crystal  system  theory  remark  result
InGaZnO₄ (amorphous)  Zn atom (bonded to 5 O; 3.47 Å from the defect) at interstitial H (charge -1; as a hydroxyl; nearest metals Zn at 2.5 Å, Zn at 2.6 Å, In at 2.6 Å, In at 2.8 Å and Ga at 2.9 Å)  r2SCAN  such values missed their lab check; a learned potential made the glass; metals trap two of the electrons, and in HSE06 such forms are almost never as stable as charge +1; includes a lasting rearrangement of the glass  quadrupole coupling C_Q of ⁶⁷Zn 18.0 MHz; field-gradient asymmetry η 0.67
amorphous oxide with a metal composition of In:Ga:Zn = 1:3:6  Zn atom (bonded to 3 O; 2.91 Å from the defect) at interstitial H (charge -1; as a hydroxyl; nearest metals Zn at 2.4 Å, Zn at 2.5 Å, Ga at 2.8 Å, Ga at 2.9 Å and Zn at 2.9 Å)  r2SCAN  such values missed their lab check; a learned potential made the glass; it may ionize in a larger cell; metals trap two of the electrons, and in HSE06 such forms are almost never as stable as charge +1  quadrupole coupling C_Q of ⁶⁷Zn 49.7 MHz; field-gradient asymmetry η 0.21
amorphous oxide with a metal composition of In:Ga:Zn = 4:2:3  Zn atom (bonded to 4 O; 3.25 Å from the defect) at an O vacancy (charge 0; the missing O was bonded to 3 In and 1 Zn; nearest metals In at 1.9 Å, In at 2.2 Å, Zn at 2.3 Å, In at 2.3 Å and Zn at 3.2 Å)  HSE06 on r2SCAN geometries  such values missed their lab check; a learned potential made the glass; it may ionize in a larger cell  quadrupole coupling C_Q of ⁶⁷Zn 14.5 MHz
amorphous oxide with a metal composition of In:Ga:Zn = 2:1:2  Zn atom (bonded to 4 O; 2.31 Å from the defect) at interstitial H (charge -1; as a hydroxyl; nearest metals Zn at 2.3 Å, Zn at 2.4 Å, In at 2.5 Å, In at 2.7 Å and In at 3.3 Å)  r2SCAN  such values missed their lab check; a learned potential made the glass; metals trap two of the electrons, and in HSE06 such forms are almost never as stable as charge +1; includes a lasting rearrangement of the glass; the sign means little, as η is near 1  quadrupole coupling C_Q of ⁶⁷Zn 21.2 MHz; field-gradient asymmetry η 0.94
amorphous oxide with a metal composition of In:Ga:Zn = 1:1:4  Zn atom (bonded to 4 O; 3.20 Å from the defect) at interstitial H (charge -1; as a hydroxyl; nearest metals In at 2.5 Å, Zn at 2.7 Å, Zn at 2.7 Å, Zn at 2.7 Å and Zn at 2.7 Å)  r2SCAN  such values missed their lab check; a learned potential made the glass; metals trap two of the electrons, and in HSE06 such forms are almost never as stable as charge +1; includes a lasting rearrangement of the glass  quadrupole coupling C_Q of ⁶⁷Zn 14.8 MHz; field-gradient asymmetry η 0.43
amorphous oxide with a metal composition of In:Ga:Zn = 3:1:2  Zn atom (bonded to 4 O at 1.94 to 2.00 Å), defect-free quenched configuration #4  r2SCAN with semicore states  such values missed their lab check; a learned potential made the glass  quadrupole coupling C_Q of ⁶⁷Zn 22.1 MHz
amorphous In-Zn oxide (In:Zn = 1:3)  Zn atom (with a share of the trapped electrons; neighbours O at 1.94 and 2.10 Å; nearest metal Zn at 2.40 Å; 4.4 Å from the defect) at an O vacancy holding one H (charge -1; as H on metal; the missing O was bonded to 2 In and 2 Zn; nearest metals Zn at 1.8 Å, In at 2.0 Å, In at 2.3 Å, Zn at 2.4 Å and Zn at 3.3 Å)  r2SCAN  such values missed their lab check; a learned potential made the glass; it may ionize in a larger cell; metals trap two of the electrons, and in HSE06 such forms are almost never as stable as charge +1  quadrupole coupling C_Q of ⁶⁷Zn 34.1 MHz; field-gradient asymmetry η 0.85
amorphous In-Ga-Zn oxide (In:Ga:Zn = 1:1:2)  Zn atom (bonded to 4 O; 2.40 Å from the defect) at an O vacancy (charge 0; the missing O was bonded to 2 In and 2 Zn; nearest metals Zn at 1.7 Å, In at 2.0 Å, In at 2.1 Å, Zn at 2.4 Å and In at 3.2 Å)  HSE06 on r2SCAN geometries  such values missed their lab check; a learned potential made the glass  quadrupole coupling C_Q of ⁶⁷Zn 27.1 MHz
amorphous oxide with a metal composition of In:Ga:Zn = 3:1:1  Zn atom (bonded to 4 O; 3.26 Å from the defect) at an O vacancy (charge 0; the missing O was bonded to 3 In; nearest metals In at 1.7 Å, In at 2.0 Å, In at 2.6 Å, Zn at 3.3 Å and In at 3.6 Å)  r2SCAN  such values missed their lab check; a learned potential made the glass  quadrupole coupling C_Q of ⁶⁷Zn 19.9 MHz; field-gradient asymmetry η 0.19
amorphous indium-zinc oxide (1:1 In:Zn)  Zn atom (bonded to 4 O at 1.92 to 2.11 Å), defect-free quenched configuration #1  LAK on r2SCAN geometries  such values missed their lab check; a learned potential made the glass  quadrupole coupling C_Q of ⁶⁷Zn 24.8 MHz
amorphous gallium-zinc oxide (1:2 Ga:Zn)  Zn atom (bonded to 4 O at 1.91 to 2.01 Å), defect-free quenched configuration #1  r2SCAN with semicore states  such values missed their lab check; a learned potential made the glass  quadrupole coupling C_Q of ⁶⁷Zn 14.1 MHz
amorphous In-Ga-Zn oxide (In:Ga:Zn = 5:1:6)  Zn atom (bonded to 5 O; 3.97 Å from the defect) at an O vacancy (charge 0; the missing O was bonded to 1 In and 3 Zn; nearest metals In at 1.5 Å, Zn at 1.5 Å, Zn at 2.4 Å, Zn at 2.9 Å and In at 3.5 Å)  HSE06 on r2SCAN geometries  such values missed their lab check; a learned potential made the glass; it may ionize in a larger cell  quadrupole coupling C_Q of ⁶⁷Zn -28.3 MHz